Simulation summary

Crystal, System, Method, Remark, Result
"W (110), bare", "reaction C2H5O* → C2H5* + O* at a full inhibitor layer of ethanol (bound by EtOH → C2H5O* + ½ H2; 6.7 per nm²), surface cell area 1.48 nm²", r2SCAN+rVV10, this method missed its lab check on layers' densities and losses; a lower path may exist, activation barrier 0.79 eV
the first intermediate in the aqueous cleavage of the Ge-Sn bond of Ge(OH)3-SnH3 (a cluster model of GeSn) by HF2⁻, "3 further explicit waters, etchant at 1 mol/L, associative path; at this point: adduct", ωB97M-V/SMD//B3LYP-D4, -, Ge-Sn Wiberg bond order (bond to the leaving group) 0.87; intrinsic atomic orbital charge on the central Ge 1.29 e; intrinsic atomic orbital charge on the leaving Sn 0.50 e; Ge-F Wiberg bond order (new bond) 0.41